Calculated properties

We ran PBE0-D3(BJ) on gaseous Ga(EtCp)3 and found that its μ is 0.31 D, its energy of the highest-lying occupied molecular orbital is -5.98 eV, its calculated HOMO–LUMO gap is 5.28 eV, its zero-point vibrational energy (ZPVE) is 1100.0 kJ mol⁻¹, its standard molar entropy S°_m(298 K) is 674 J/(mol K) and its calculated harmonic wavenumber of the strongest IR absorption band is 849 1/cm.
We ran scalar-relativistic r²SCAN on an isolated neutral In–Sn atom pair (lowest electronic state located, positive if the negative end points away from Sn) and found that its dipole moment at a separation of 1.4 Å is -0.20 D, its dipole moment at a separation of 1.5 Å is -0.35 D, its dipole moment at a separation of 1.6 Å is -0.49 D, its dipole moment at a separation of 1.8 Å is -0.74 D, its dipole moment at a separation of 2 Å is -0.97 D and its dipole moment at a separation of 2.2 Å is -0.33 D.
We ran PBE0-D3(BJ) on gaseous Bi(OH)3 and found that its μ is 1.00 D, its energy of the highest-lying occupied molecular orbital is -8.19 eV, its calculated HOMO–LUMO gap is 7.24 eV, its zero-point vibrational energy (ZPVE) is 102.3 kJ mol⁻¹, its standard molar entropy S°_m(298 K) is 346 J/(mol K) and its calculated harmonic wavenumber of the strongest IR absorption band is 556 1/cm.
When gaseous BH2(SiH3) (name: (silyl)borane) is calculated with ωB97M-V without VV10//ωB97X-D3(BJ), the molecular dipole moment is 0.37 D.
We ran scalar-relativistic r²SCAN on an isolated neutral C–Zr atom pair (lowest electronic state located, positive if the negative end points away from Zr) and found that its dipole moment at a separation of 1.5 Å is 5.87 D.
We ran ωB97M-V without VV10//ωB97X-D3(BJ) on gaseous Ga(Me-amd) (name: (N,N'-dimethylacetamidinato)gallium) and found that its molecular dipole moment is 2.83 D.
When an isolated pair of neutral B and I atoms (lowest electronic state found, positive if the I end is positive) is calculated with scalar-relativistic r²SCAN (remark: the basis may hold a barely bound electron too tightly), the dipole moment at a separation of 0.15 Å is -3.17 D.
We ran PBE0-D3(BJ) on gaseous Bi(NCO)3 and found that its μ is 5.90 D, its energy of the highest-lying occupied molecular orbital is -8.62 eV, its calculated HOMO–LUMO gap is 6.68 eV, its zero-point vibrational energy (ZPVE) is 102.9 kJ mol⁻¹, its standard molar entropy S°_m(298 K) is 455 J/(mol K) and its calculated harmonic wavenumber of the strongest IR absorption band is 2296 1/cm.
When gaseous Rh(NH2)(chd) (name: amido(1,3-cyclohexadiene)rhodium) is calculated with ωB97M-V without VV10//ωB97X-D3(BJ), the molecular dipole moment is 1.18 D.
When gaseous Bi(SH)2 (name: bis(sulfanyl)bismuth) is calculated with ωB97M-V without VV10//ωB97X-D3(BJ), the molecular dipole moment is 1.68 D.
When an isolated neutral Sc–Zn atom pair (lowest electronic state located, positive if the negative end points away from Zn) is calculated with scalar-relativistic r²SCAN, the dipole moment at a separation of 0.5 Å is -3.42 D, the dipole moment at a separation of 0.6 Å is -3.38 D, the dipole moment at a separation of 0.7 Å is -4.20 D, the dipole moment at a separation of 0.8 Å is -4.88 D, the dipole moment at a separation of 0.9 Å is -5.46 D and the dipole moment at a separation of 1 Å is -5.87 D.
We ran ωB97M-V without VV10//ωB97X-D3(BJ) on gaseous GeH4 (name: germane) and found that its molecular dipole moment is 0.00 D.
When an isolated pair of neutral Sb and Xe atoms (lowest electronic state found, positive if the Xe end is positive) is calculated with scalar-relativistic r²SCAN, the dipole moment at a separation of 0.35 Å is 0.44 D, the dipole moment at a separation of 0.4 Å is 2.10 D, the dipole moment at a separation of 0.45 Å is 0.37 D, the dipole moment at a separation of 0.5 Å is -0.05 D, the dipole moment at a separation of 0.6 Å is 0.15 D and the dipole moment at a separation of 0.7 Å is 0.49 D.
When gaseous InH2F is calculated with PBE0-D3(BJ), the μ is 3.13 D, the energy of the highest-lying occupied molecular orbital is -8.77 eV, the calculated HOMO–LUMO gap is 6.90 eV, the zero-point vibrational energy (ZPVE) is 35.0 kJ mol⁻¹, the standard molar entropy S°_m(298 K) is 265 J/(mol K) and the calculated harmonic wavenumber of the strongest IR absorption band is 1885 1/cm.
When gaseous PtBr3 is calculated with PBE0-D3(BJ), the μ is 0.17 D, the energy of the highest-lying occupied molecular orbital is -7.67 eV, the calculated HOMO–LUMO gap is 2.30 eV, the zero-point vibrational energy (ZPVE) is 5.8 kJ mol⁻¹, the standard molar entropy S°_m(298 K) is 382 J/(mol K) and the calculated harmonic wavenumber of the strongest IR absorption band is 288 1/cm.
We ran scalar-relativistic r²SCAN on an isolated neutral Zn–Xe atom pair (lowest electronic state located, positive if the negative end points away from Xe) and found that its dipole moment at a separation of 1.3 Å is 4.84 D, its dipole moment at a separation of 1.4 Å is 5.06 D, its dipole moment at a separation of 1.5 Å is 5.19 D, its dipole moment at a separation of 1.6 Å is 5.24 D, its dipole moment at a separation of 1.8 Å is 5.09 D and its dipole moment at a separation of 2 Å is 4.64 D.
We ran PBE0-D3(BJ) on gaseous WF2Cl4 and found that its μ is 0.01 D, its energy of the highest-lying occupied molecular orbital is -9.24 eV, its calculated HOMO–LUMO gap is 3.86 eV, its zero-point vibrational energy (ZPVE) is 26.8 kJ mol⁻¹, its standard molar entropy S°_m(298 K) is 403 J/(mol K) and its calculated harmonic wavenumber of the strongest IR absorption band is 386 1/cm.
When gaseous TaF3(NH2) (name: amidotrifluorotantalum) is calculated with ωB97M-V without VV10//ωB97X-D3(BJ), the molecular dipole moment is 2.84 D.
When gaseous BBr3 (from the crystal with space group P63/m, 2 formula units per primitive cell) is calculated with rev-vdW-DF2, the molecular dipole moment is 0.00 D, the lowest harmonic frequency is 145 1/cm and the mean B–Br bond distance is 1.908 Å.
When gaseous B(vinyl) (name: vinylboron) is calculated with ωB97M-V without VV10//ωB97X-D3(BJ), the molecular dipole moment is 3.33 D.
When gaseous Si(NMe2)3(OMe) is calculated with PBE0-D3(BJ), the μ is 0.96 D, the energy of the highest-lying occupied molecular orbital is -5.95 eV, the calculated HOMO–LUMO gap is 5.69 eV, the zero-point vibrational energy (ZPVE) is 766.9 kJ mol⁻¹, the standard molar entropy S°_m(298 K) is 553 J/(mol K) and the calculated harmonic wavenumber of the strongest IR absorption band is 1028 1/cm.
When gaseous SnCl4(NH3) (name: amminetetrachlorotin) is calculated with ωB97M-V without VV10//ωB97X-D3(BJ), the molecular dipole moment is 5.80 D.
We ran ωB97X-D3(BJ) on gaseous Ti(OSi(NH2)3)(N(CH3)2)3 and found that its molecular dipole moment is 1.20 D.
When gaseous AlCl (name: aluminium monochloride) is calculated with ωB97M-V without VV10//ωB97X-D3(BJ), the molecular dipole moment is 1.80 D.
When gaseous GeH(SiH3) (name: hydrido(silyl)germanium) is calculated with ωB97M-V without VV10//ωB97X-D3(BJ), the molecular dipole moment is 0.54 D.
When gaseous BBr3(NCMe) (name: (acetonitrile)tribromoboron) is calculated with ωB97M-V without VV10//ωB97X-D3(BJ), the molecular dipole moment is 9.51 D.
We ran ωB97M-V without VV10//ωB97X-D3(BJ) on gaseous Se(NEtMe)(OH) (name: (ethylmethylamido)(hydroxo)selenium) and found that its molecular dipole moment is 1.93 D.
We ran ωB97M-V without VV10//ωB97X-D3(BJ) on gaseous GeI (name: iodogermylidyne radical) and found that its molecular dipole moment is 1.51 D.
We ran ωB97M-V without VV10//ωB97X-D3(BJ) on gaseous SiF3(NEt2) (name: (diethylamino)trifluorosilane) and found that its molecular dipole moment is 3.12 D.
When gaseous SnCl3(OMe) (name: trichloro(methoxo)tin) is calculated with ωB97M-V without VV10//ωB97X-D3(BJ), the molecular dipole moment is 1.47 D.
When an isolated neutral S–Nb atom pair (lowest electronic state located, positive if the negative end points away from Nb) is calculated with scalar-relativistic r²SCAN, the dipole moment at a separation of 0.2 Å is 0.65 D, the dipole moment at a separation of 0.25 Å is 1.24 D, the dipole moment at a separation of 0.3 Å is 0.31 D, the dipole moment at a separation of 0.35 Å is -0.37 D, the dipole moment at a separation of 0.4 Å is -0.65 D and the dipole moment at a separation of 0.45 Å is -1.02 D.
When gaseous Ru(CO)4(py) (py: pyridine) is calculated with PBE0-D3(BJ), the μ is 6.92 D, the energy of the highest-lying occupied molecular orbital is -6.05 eV, the calculated HOMO–LUMO gap is 3.96 eV, the zero-point vibrational energy (ZPVE) is 326.6 kJ mol⁻¹, the standard molar entropy S°_m(298 K) is 529 J/(mol K) and the calculated harmonic wavenumber of the strongest IR absorption band is 2051 1/cm.